DFT results

At the hybrid DFT (HSE06) level, trigonal C5HfMo2Si2 [#156] shows a calculated band gap of 0.00 eV.